NiAuSn6 (C2/m), As substituting for Sn (site 3 of 4), 1 in 24 / r2SCAN / density of states within about 0.4 eV of the Fermi level: 0.449 states/eV per atom